DFT results

## monoclinic Li2ScAg2(110) surface (C2/m), 3.5 Å slab
PBEsol results
surface energy γ: 1.04 J m⁻²

## tetragonal In3P2As(100) surface (I-4m2), 4.3 Å slab
PBE results
surface energy γ: 0.43 J m⁻²

## orthorhombic MgHgZnTe3(100) surface (Imm2), 6.7 Å slab
MACE-MPA-0 (machine-learned potential) results
surface energy γ: 0.20 J m⁻²

## orthorhombic TiMo2RuN2(100) surface (Imm2), 6.3 Å slab
PBE results
remark: doubtful: it includes the strain energy of another functional's geometry
surface energy γ: 1.68 J m⁻²

## bcc elemental iron(110) surface (Im-3m), 16.0 Å slab
PBEsol results
remark: doubtful: it includes the strain energy of another functional's geometry
surface energy γ: 2.88 J m⁻²
expt.: Fe (bcc, Im-3m): mean surface energy 2.1 J/m²

## trigonal Ag2In3(0001) surface (P-3m1), 11.7 Å slab
r2SCAN results
surface energy γ: 0.50 J m⁻²

## monoclinic hafnium dioxide(010) surface (P21/c), 5.2 Å slab
SevenNet-0+D3(BJ) (machine-learned potential) results
surface energy γ: 2.74 J m⁻²

## In3NPAs (P3m1), (11-20) surface, 6.0 Å film
PBE results
remark: doubtful: it includes the strain energy of another functional's geometry
surface energy γ: 0.44 J m⁻²

## hcp aluminium(10-10) surface, 9.8 Å slab
PBE results
surface energy γ: 0.82 J m⁻²
expt.: Al (phase not stated): mean surface energy 1.08 J/m² (at melting point)

## rhombohedral InGaS3(11-20) surface (R3c), 6.4 Å slab
PBEsol+D3 results
remark: doubtful: it includes the strain energy of another functional's geometry
surface energy γ: 0.70 J m⁻²

## cubic ZrPtSi(110) surface (F-43m), 10.7 Å slab
PBEsol results
surface energy γ: 2.18 J m⁻²

## orthorhombic TiNiSi(100) surface, 6.1 Å slab
PET-OMat-S (machine-learned potential) results
surface energy γ: 2.46 J m⁻²